hybrid DFT (HSE06) predicts that Fe substituting for Si in β-N$_{4}$Si$_{3}$ (P6$_{3}$/m, no. 176) (charge +1, spin 5/2, about Cs symmetry, nucleus: N with 2 Si at 1.76 Å and 1 Fe at 2.00 Å, 2.0 Å from the atom with the most spin) (remark: a state with opposed spins is lower; not HSE06's ground state) has an isotropic ¹⁴N hyperfine coupling a of 11.5 MHz, an axial ¹⁴N hyperfine coupling b (A∥ = a + 2b) of 6.24 MHz, a quadrupole coupling eQVzz/h of ¹⁴N of 3.69 MHz, a field-gradient asymmetry η of 0.38, a net spin on the atom (in its Voronoi cell) of 0.823 electrons and a net s spin on the atom (in its PAW sphere) of 0.029 electrons.